[ωB97M-V/SMD//B3LYP-D4] the aqueous cleavage of the Ge-O bond of GeF3-OSi(OH)3 (a cluster model of a silicate of Ge) by HF with H3O⁺, 3 further explicit waters, etchant at 1 mol/L, its parts already together, associative path (remark: this method missed its lab check): G(INT4, adduct) − G(separated reactants) at 25 °C = -13.9 kJ/mol, relative Gibbs energy of transition state 5 (Ge–O scission, 25 °C, separated reactants = 0) = 6.5 kJ/mol, G_rel of the product complex (25 °C, reference: infinitely separated reactants) = -6.6 kJ/mol
[ωB97M-V/SMD//B3LYP-D4] acid hydrolysis of the Si–O bond in the SiO₂ cluster model SiF₃-OSi(OH)₃ by aqueous H₃O⁺, 2 additional explicit water molecules, 1 M etchant, associative mechanism (remark: this method missed its lab check; probably too high, as the hydronium must stay beside the bond): G(INT4, adduct) − G(separated reactants) at 25 °C = 61.4 kJ/mol, relative Gibbs energy of transition state 5 (Si–O scission, 25 °C, separated reactants = 0) = 70.5 kJ/mol, G_rel of the product complex (25 °C, reference: infinitely separated reactants) = 47.9 kJ/mol